* dication [Pd(NH3)4]²⁺ in water, square planar, S = 0: B3LYP-D4/C-PCM with no outer waters Pd–NH3 bond length 2.065 Å